HfO<sub>2</sub>(-111) (monoclinic, hydroxylated, 2.3 terminal OH nm⁻² + 2.3 bridging OH nm⁻²), surface Hf atom (bonded to 6 O, and to N of the adsorbate; 1.5 Å below the adsorbate-free surface's top heavy atom) beside intact adsorbed SiMe3(NHSiMe3), θ = 0.76 nm⁻² / r²SCAN on r²SCAN+rVV10 geometries / Bader effective charge of hafnium in the ground state: 2.67 e / Bader charge on core-ionised Hf, counting the hole's positive charge: 2.79 e
(101)-oriented α-cristobalite SiO<sub>2</sub> with a single-silanol surface concentration of 4.9 × 10¹⁴ cm⁻², Hf atom (in Cl3HHfInO2; bonded to O and 3 Cl, and to O of the surface) of the adsorbed product of the step In-O-H* + HfCl4 → In-O-HfCl3* + HCl (earlier: InMe3 binds at O-H and loses Me as CH4, then H2O replaces the grafted group's Me with OH, releasing CH4 (twice)), θ = 0.61 nm⁻² / r²SCAN on r²SCAN+rVV10 geometries (remark: the product may have lower forms) / Bader effective charge of hafnium in the ground state: 2.44 e / Bader charge on core-ionised Hf, counting the hole's positive charge: 2.51 e / ΔN<sub>Bader</sub> of the adsorbate (core-hole state minus ground state, overestimates charge transfer): 0.17
monoclinic HfZrO<sub>4</sub> (hafnium zirconate) (Pc, No. 7), vacancy–Y complex (V<sub>O</sub>–Y<sub>Hf</sub>), +1 charge state, polar o-phase, Hf and Zr ordered on alternate (001) planes, O site with O–Hf = 2.04–2.13 Å (×2) and O–Zr = 2.17 Å (×1) / DFT-r2SCAN / Q_Hf (Bader, single atom at r = 3.1 Å from the defect centre): 2.60 e / Q_O (Bader, single atom at r = 3.1 Å from the defect centre): -1.31 e / Q_Zr (Bader, single atom at r = 3.1 Å from the defect centre): 2.62 e / Q_O (Bader, single atom at r = 3.2 Å from the defect centre): -1.36 e / Q_O (Bader, single atom at r = 3.3 Å from the defect centre): -1.34 e / Q_O (Bader, single atom at r = 3.4 Å from the defect centre): -1.34 e
clean Ru(0001) surface, Hf atom (bonded to 3 N and 5 C) of intact adsorbed HfCp(NMe2)3, θ = 0.99 nm⁻² / r²SCAN on r²SCAN+rVV10 geometries / Bader effective charge of hafnium in the ground state: 2.14 e / Bader charge on core-ionised Hf, counting the hole's positive charge: 1.85 e / ΔN<sub>Bader</sub> of the adsorbate (core-hole state minus ground state, overestimates charge transfer): 1.04